Compound, Space group, Theory, Result
orthorhombic BaSBr, No. 71, hybrid DFT (HSE06), calculated band gap 3.44 eV
monoclinic Cu2KRb3P2, No. 6, PET-MAD-S 1.6+D3(BJ) (machine-learned potential), bulk modulus 26 GPa